formula & space group & method & result \\
\hline
tetragonal Cs₂BaCl₄ & I-42d, no. 122 & r2SCAN+U ΔSCF, scaled to measurement & estimated energy of Ce³⁺'s lowest 4f-5d absorption 3.93 eV \\
hexagonal InZr₃N₂(10-12) surface & P6₃/mmc, no. 194 & PBEsol & surface energy 1.74 J/m² \\